{"formula": "K2Na13", "sg": "P4_2/mnm", "case": "(3 1 0)-oriented surface", "xc": "r²SCAN", "specific surface energy [J/m2]": 0.21}
{"formula": "Ti7C6", "sg": "R-3", "xc": "r²SCAN", "D_calc [g/cc]": 4.74, "decomposition energy (negative if stable) [meV/atom]": -5, "cohesive energy per atom [eV per atom]": 7.03, "electronic density of states at the Fermi level N(EF) [per eV per atom]": 0.20}
{"formula": "Cr2VBO6", "sg": "P2_1/c", "xc": "r²SCAN", "magnetic moment [μB per atom]": 0.00}
{"formula": "K4Zn5Mo6O25", "sg": "R3", "xc": "r²SCAN", "D_calc [g/cc]": 3.44, "cohesive energy per atom [eV per atom]": 4.88}
{"formula": "lutetium molybdate", "sg": "P-42_1m", "case": "(0 0 1)-oriented surface", "xc": "r²SCAN", "specific surface energy [J/m2]": 0.62}
{"formula": "orthorhombic calcium titanate", "sg": "Pnma", "case": "(1 0 0)-oriented surface", "xc": "r²SCAN", "ionisation energy [eV]": 6.40}
{"formula": "In2(O2)F4", "sg": "C2/m", "case": "(1 0 0)-oriented surface", "xc": "band alignment in G0W0 (on r2SCAN's bands)", "E_vac − E_VBM at the G0W0 level [eV]": 9.34, "G0W0 electron affinity of the most stable surface [eV]": 4.48}
{"formula": "Ca2HfO4", "sg": "P-62m", "case": "(10-10)-oriented surface", "xc": "r²SCAN", "electron affinity (semilocal DFT) [eV]": 2.49, "ionisation energy I at the semilocal level [eV]": 6.13}